First-principles data

TaMoIr₂ [I4̄m2, No. 119] by HSE => mean density of states in a window of roughly ±0.2 eV centred on EF 0.658 states/eV per atom, ⟨vF⟩ 4.810 10⁵ m/s
KRhSe₂ [R3̄m, No. 166] by GGA-PBEsol => lowest zone-center optical phonon frequency (negative if imaginary) 102.0 cm⁻¹
BaGe₂O₃ [Imma, No. 74] by r²SCAN => atomic volume 19 Å^3/atom
Hf₃SSe₄Te [P3m1, No. 156], ε_[112̄0] = -0.5%, uniaxial by LAK => mean density of states in a window of roughly ±0.2 eV centred on EF 0.145 states/eV per atom